First-principles data

| Compound | Space group | System | Functional | Remark | Calculated band gap [eV] |
|---|---|---|---|---|---|
| GdNpTe₄ | P4mm | - | DFT-HSE06 | - | 0.00 |
| WSb₁₄O₂₄ | P1 | - | DFT-HSE06 | - | 4.16 |
| wolframite indium tantalate | - | - | DFT-HSE06 | - | 5.32 |
| RuTaO₄ | C2/m | no spin | DFT-r2SCAN | - | 0.00 |
| NdPt₃B | P4mm | - | DFT-r2SCAN | 4f levels left out | 0.00 |
| Y₄C₅ | Pbam | - | DFT-r2SCAN | - | 0.00 |
| Zn2Cr5(PO4)6 | P-1 | - | DFT-HSE06 | - | 2.27 |
| BaAl₂Sb₂O₇ | R32 | - | DD-r²SCANH with spin-orbit coupling | - | 5.76 |
| BaBe(PO₄)F | Cc | - | DFT-HSE06 | - | 8.12 |
| Mg₂ZnO₃ | P3̄m1 | - | DFT-HSE06 | - | 4.97 |
| Sr₃AlP₃ | Cmce | - | DFT-HSE06 | - | 1.79 |
| Ca₂Rh₃P | P4₁32 | - | DFT-r2SCAN | - | 0.00 |